DFT results

## ordered Rb0.5K0.5Cl (Fm-3m)
AFQMC results
cohesive energy Ec: 3.311 eV/atom

## As1 Be1 Cs1 (P-6m2)
AFQMC results
cohesive energy Ec: 2.888 eV/atom

## wurtzite AlSb
AFQMC results
cohesive energy Ec: 3.488 eV/atom
experiment: AlSb (F-43m): cohesive energy 3.52 eV per atom

## B7 N1 Sb6 (R3)
AFQMC results
cohesive energy Ec: 4.216 eV/atom

## Be1 Mg3 N2 O1 (P4/mmm)
AFQMC results
cohesive energy Ec: 4.438 eV/atom

## Cs1 F3 Li2 (I4/mmm)
AFQMC results
cohesive energy Ec: 4.168 eV/atom

## H2 S1 Se1 Sr1 (P3m1)
AFQMC results
cohesive energy Ec: 3.399 eV/atom

## Ga1 H4 Na1 (F-43m)
AFQMC results
cohesive energy Ec: 2.348 eV/atom